First-principles data

formula & case & theory & core-level Si 2p3/2 binding energy (from the vacuum level, calibrated to one measured line) [eV] & core-level Si 2p3/2 binding-energy shift (relative to the substrate's own line) [eV] \\
\hline
Si(111) with CH₃ chemisorbed on all top-layer Si atoms, one per atom & surface Si atom (bonded to 4 Si; 2.7 Å below the surface's top heavy atom; one of 9 alike) & HSE06 ΔSCF on r2SCAN+rVV10 geometries & 103.05 & -0.10 \\